Simulation summary

r2SCAN+rVV10 gives H-adsorbed GaN(10-10) (θ = 8.1 H/nm², initially adsorbate-free surface) (0.99 nm² cell) a highest occupied level of the slab's upper half (relative to vacuum) of -6.11 eV and a lowest unoccupied level of the slab's upper half (relative to vacuum) of -2.70 eV.

HSE06//r2SCAN+rVV10 predicts that H-terminated Ge(100)-(2×1), one H per dimer atom, with 1.6 HF per nm² adsorbed (1.28 nm² cell) (remark: a rebuilt layer, which a real surface needn't reach; r2SCAN+rVV10 missed its lab check on level shifts) has a highest occupied level of the slab's upper half (relative to vacuum) of -5.44 eV and a lowest unoccupied level of the slab's upper half (relative to vacuum) of -3.53 eV.